Formula  Symmetry  System  Method  Remark  Result
free-standing (110)-cut membrane of rutile-structured SnO2 (P42/mnm) comprising 8 cationic layers  -  unpassivated  one-shot HSE06 on r2SCAN+rVV10 orbitals and geometries  not checked against measurements; a one-shot gap may be too wide; the k-mesh can miss a band edge  electron affinity (mean of both faces) 6.26 eV; computed band gap (counting any surface states) 2.4 eV
atomic F adsorbed on bare tetragonal W2N(001), of the β-Mo2N type  -  coverage 0.68 per nm²  r2SCAN+rVV10  the clean slab may have lower forms; the surface is metastable, as it has a lower form; a bond of the surface opens  deformation energy of the surface 0.15 eV; interaction energy of the deformed adsorbate and surface -5.64 eV; nonlocal dispersion term of the adsorption energy -0.08 eV; zero-point energy change on adsorption 0.05 eV; highest harmonic wavenumber of the adsorbate 532 cm-1
the second intermediate in the aqueous cleavage of the Si-O bond of Si(OSiH3)2(OH)-OSiH3 (a cluster model of SiO2) by HF with H3PO4  -  3 further explicit waters, etchant at 1 mol/L, its parts already together, associative path; at this point: adduct  ωB97M-V/SMD//B3LYP-D4  -  Si-O Wiberg bond order (bond to the leaving group) 0.35; intrinsic atomic orbital charge on the central Si 1.93 e; intrinsic atomic orbital charge on the leaving O -0.84 e; Si-F Wiberg bond order (new bond) 0.54
monoclinic hafnium oxide  -  C–C complex (C_{O}–C_{O}), charge +1, spin 1/2, on the O site with 3 Hf at a mean 2.08 Å and the O site with 3 Hf at a mean 2.08 Å, about C1 symmetry, nucleus: Hf with 5 O at 2.08 to 2.18 Å and 2 C at 2.22 to 2.29 Å, 2.29 Å from the atom with the most spin  HSE06 hybrid DFT  hardly checked against measurements for such a metal; the orbital term is left out, and may be large; the isotropic part lacks core polarization  isotropic ¹⁷⁷Hf hyperfine coupling a -25.5 MHz; axial ¹⁷⁷Hf hyperfine coupling b (A∥ = a + 2b) 16.0 MHz
Cl-covered Si(001)-2×1  -  band of the symmetric Si-Cl stretch of Cl bonded to Si (mixed with the Ge-Si stretch of Si bonded to three Cl and Ge; skeletal bend at Si bonded to three Cl and Ge; one mode per cell) at the reacting site after the step SiCl2(g) + Cl* → SiCl3* (at a surface Ge atom next to Ge), 2.4 nm² cell  rev-vdW-DF2  not checked against measurements; the product may have lower forms  infrared intensity (per cell, field normal to the surface) 18 km/mol
the reaction CH3CH2CH* → CH3CH2C* + H* on Si-terminated C49-TiSi2(021) (axes a < c < b)  -  -  optB88-vdW//rev-vdW-DF2  not checked against measurements  reaction energy (each species adsorbed separately) -0.26 eV
surface reaction CFO_ads → CF_ads + O_ads on single-crystal W(110)  -  -  harmonic transition-state theory on rev-vdW-DF2  this method missed its lab check on barriers  log10 of the forward rate constant in s⁻¹ (200 °C) 10.8; log10 of the forward rate constant in s⁻¹ (300 °C) 11.2; log10 of the forward rate constant in s⁻¹ (400 °C) 11.5; log10 of the backward rate constant in s⁻¹ (300 °C, per site at unit coverages) -4.2
formation of [FeCl3(H2O)2]⁻ from [FeCl2(H2O)4] and Cl⁻ in aqueous solution with release of 2 H2O  -  -  r2SCAN-D4/SMD//B3LYP-D4 with no outer waters  the same calculation in ωB97M-V/SMD missed its lab check; the method's mean absolute error on like measurements is 8.8 log units  log10 of the binding constant at 25 °C 8.0
product complex of the gas-phase reaction Si(OCH3)3(CH2CH2CH3) + Si(OH)(OSiH3)3 → Si(OCH3)2(CH2CH2CH3)(OSi(OSiH3)3) + CH3OH  -  singlet; second reactant: a molecular model of a lone silanol; surface modeled: silica  ωB97X-D3(BJ)  -  H-O distance (bond that the reaction forms) 0.97 Å; H-O Mayer bond order (bond that the reaction forms) 0.92
hexagonal niobium diboride (NbB2)  P6/mmm, hexagonal  neutral Nb vacancy (V_{Nb})  optB86b-vdW on r2SCAN geometries  not checked against measurements  formation energy (against bulk Nb) 1.57 eV
Co(0001) surface reaction AlH(N(CH3)3) → AlH + N(CH3)3 (all species adsorbed)  -  -  r2SCAN+rVV10//rev-vdW-DF2  the same calculation in rev-vdW-DF2 missed its lab check  activation barrier from the adsorbed reactant 0.79 eV
bare Si(001)-2×1 surface  -  neutral Ge atom on Si's site, 2.36 nm² slab cell  RPBE//r2SCAN+rVV10  r2SCAN+rVV10 missed its lab check  segregation energy from the ninth atomic layer to the top atomic layer (negative if favourable) -0.43 eV; segregation energy from the ninth atomic layer to the second atomic layer (negative if favourable) -0.04 eV; segregation energy from the ninth atomic layer to the third atomic layer (between the dimer rows) (negative if favourable) -0.06 eV; segregation energy from the ninth atomic layer to the third atomic layer (under a dimer row) (negative if favourable) 0.03 eV; segregation energy from the ninth atomic layer to the fourth atomic layer (between the dimer rows) (negative if favourable) -0.04 eV; segregation energy from the ninth atomic layer to the fourth atomic layer (under a dimer row) (negative if favourable) 0.03 eV
sinoite (disilicon dinitride oxide)  -  substitutional Fe on the Si site (Fe_{Si}), charge 0, spin 2, about C1 symmetry, nucleus: Si with 1 O at 1.62 Å and 3 N at 1.70 to 1.73 Å, 3.11 Å from the atom with the most spin  PBEsol on HSE06 geometries  -  net spin on the atom (in its Voronoi cell) 0.022 electrons
polar Pca2₁ phase of HfO2 with 6.25 cat.% Be and compensating vacancies on 3.12% of O sites  -  fully relaxed, one Hf30Be2O62 SQS, uniform shift-across (SA) switching path through Pbcm, O passing through the cation planes  r2SCAN meta-GGA  the same calculation in r2SCAN+rVV10 missed its lab check; real films switch at far lower fields  intrinsic coercive field from the path's steepest slope (forward) 23.5 MV/cm; intrinsic coercive field from the path's steepest slope (backward) 15.9 MV/cm
the gas-phase dissociation MoO(acac)2⁻ → MoO(acac)⁻ + acac  -  acac: acetylacetonato  ωB97M-V//ωB97X-D3(BJ)  not checked against measurements; a ground state's spin is unsure; spin-contaminated  dissociation energy at 0 K 3.74 eV
P42/nmc tetragonal Hf0.5Zr0.5O2, Sc on 6.25% of cation sites, compensating O vacancies on 1.56% of O sites  -  Hf15Zr15Sc2O63 SQS supercell, one configuration, matched to the polar phase's (111) plane at +2% biaxial strain, own lowest-energy orientation  HSE06 on r2SCAN+rVV10 geometries  not checked against measurements; the tetragonal cell is distorted, and is tetragonal only on average  highest filled level relative to the polar Pca21 film's (aligned at the anions) -0.11 eV; lowest empty level relative to the polar Pca21 film's (aligned at the anions) 0.46 eV